We ran HSE06 on rhombohedral GaBPAs [R3m] ((0001) plane strained biaxially by +1.2%) and found that its a is 3.654 Å, its length of lattice vector c is 17.86 Å, its theoretical density is 4.498 g/cm3, its nearest-neighbor distance averaged over all atoms is 2.103 Å, its shortest P–X distance (X in the first shell) is 1.956 Å and its longest P–X distance (X = first-shell neighbor) is 1.956 Å.

We ran LDA on NiAs-type SnPt [P63/mmc] and found that its DOS near EF (about ±0.2 eV) is 0.370 states/eV per atom and its average band velocity magnitude at EF is 9.676 10⁵ m/s.

When orthorhombic silicon diselenide (SiSe2) [Ibam] (at 4 GPa) is calculated with DSH, the calculated energy gap is 2.50 eV. Experiment gives SiSe2 (phase not stated) at ambient pressure a band gap of 2.4 eV.

When Ta2V2NbCr7Mo4 [I-42m] is calculated with r2SCAN, the theoretical density is 9.726 g/cm3, the nearest-neighbor distance averaged over all atoms is 2.601 Å, the a is 6.059 Å, the length of lattice vector c is 12.13 Å and the average nearest-neighbor distance at the 8-coordinate Nb site is 2.644 Å.

When rhombohedral ordered AlAs0.4Sb0.6 [R-3m] is calculated with r2SCAN, the a is 3.845 Å, the length of lattice vector c is 49.95 Å, the theoretical density is 5.063 g/cm3, the nearest-neighbor distance averaged over all atoms is 2.723 Å, the shortest Al–X distance (X in the first shell) is 2.642 Å and the longest Al–X distance (X = first-shell neighbor) is 2.899 Å.

When IrBiSe [P213] (-1.6% uniaxial strain along [111]) is calculated with PBEsol, the electron effective mass is 0.25 mₑ.

We ran PBEsol on Cu4Ag2PdIn3Sn2 [Pm] (+3% uniaxial strain along [001]) and found that its volume is 19.2 Å^3/atom.

We ran PBEsol on hexagonal Ga2Al6Mn [P-62m] and found that its bulk elastic modulus is 92 GPa.